First-principles data

Task: estimate the PW91 result for the orthorhombic TiNbB2(100) surface (Pmn21, orthorhombic) (9.3 Å thick film) (remark: doubtful: it includes the strain energy of another functional's geometry).
Answer: surface energy σ 3.29 J m⁻²

Task: estimate the PET-OMat-S+D3(BJ) (machine-learned potential) result for the orthorhombic ordered Ta0.5Nb0.5P(010) surface (Imm2, orthorhombic) (5.0 Å thick film).
Answer: surface energy σ 3.36 J m⁻²

Q: What does DFT (PBEsol) give for the orthorhombic ordered Mg0.5Zn0.5O(100) surface (Pmn21, orthorhombic) (4.9 Å thick film)?
A: The surface energy σ is 1.28 J m⁻².

Task: estimate the DFT-LDA result for the rhombohedral AgCu3O2(0001) surface (R-3m, rhombohedral) (9.4 Å thick film) (remark: doubtful: it includes the strain energy of another functional's geometry).
Answer: surface energy σ 0.52 J m⁻²

Task: estimate the DFT (PBE) result for the orthorhombic Ag2CuSn(100) surface (Pmmn, orthorhombic) (9.4 Å thick film).
Answer: surface energy σ 0.61 J m⁻²

Q: What does DFT-LDA give for the rhombohedral TiMoNH(11-20) surface (R3m, rhombohedral) (8.9 Å thick film) (remark: doubtful: it includes the strain energy of another functional's geometry)?
A: The surface energy σ is 2.89 J m⁻².

Task: estimate the WC result for the L10 NiZn(110) surface (5.8 Å thick film) (remark: doubtful: it includes the strain energy of another functional's geometry).
Answer: surface energy σ 1.88 J m⁻²

Task: estimate the DFT (r2SCAN) result for the rhombohedral InGaSe3(11-20) surface (R3c, rhombohedral) (10.2 Å thick film) (remark: doubtful: it includes the strain energy of another functional's geometry).
Answer: surface energy σ 0.22 J m⁻²